Calculated properties

- orthorhombic Cu2O5V (Pnnm, No. 58): HSE06 calculated smallest direct band-gap energy Eg,dir 1.63 eV